DFT results

formula	system	method	remark	bond distance R(O–H) [Å]	O–S(ads) bond length [Å]	hydrogen-bond distance to the H of the donor O–H group [Å]	H-bond distance between its own H and the accepting O atom [Å]
amorphous Al₂O₃ surface at a coverage of 7.2 OH per nm²	surface O atom (bonded to H, and to S of the adsorbate; accepting an H bond from O, donating an H bond to O; 0.1 Å below the adsorbate-free surface's top heavy atom) beside reacted atomic S (turned into HOS (with OH from the slab, on Al)), adsorbed at an areal density of 0.90/nm²	r2SCAN+rVV10	one small patch, and a learned potential made the glass; the surface is metastable, as it has a lower form; other products may be lower	0.98	1.71	1.91	1.94